Computed values

optB86b-vdW on r²SCAN geometries gives Ag at the N position in N3Ta4 (I4/mmm, no. 139) (vacancy-ordered rock-salt structure, lowest-energy inequivalent site) (remark: not checked against measurements) a heat of solution of silver (references: bulk Ag, N2) of 8.77 eV. r²SCAN gives Ir at the Cu/β-Si3N4 coincidence phase boundary, (111) plane of Cu against (0001) plane of β-Si3N4 (area per solute 0.50 nm², supercell with 9:1 surface cells, rotation angle 0°, in-plane strains in Si3N4 of -0.3% and -0.3%) (remark: not checked against measurements; an idealized interface, with no sites tried inside the Si3N4) a minimum segregation energy over all sites, relative to a substitutional site in bulk Cu (negative if bound) of -0.31 eV. PBEsol on HSE06 geometries gives Cl on O's site next to N on O's site in monoclinic ZrO2 (P21/c) (charge +3, spin 1/2, on the O site with 3 Zr at a mean 2.09 Å and the O site with 3 Zr at a mean 2.09 Å, about C1 symmetry, nucleus: O with 1 N at 1.37 Å and 3 Zr at 2.26 to 2.29 Å, 1.37 Å from the atom with the most spin) an a_iso(¹⁷O) of -6.26 MHz, an A_dip(¹⁷O) (A∥ = A_iso + 2A_dip) of -24.9 MHz, an electric quadrupole interaction constant eQV_zz/h of O-17 of -10.2 MHz and a site spin magnetisation (Voronoi-cell integration) of 0.147 electrons. HISS predicts that Sr on La's site in rhombohedral LaAlO3 (R-3c) (net spin 1 μB at charge 0 and 0 μB at charge -1) (remark: this method missed its lab check) has a (0/-1) CTL above the VBM of 0.59 eV and a (0/-1) CTL below the CBM of 5.57 eV.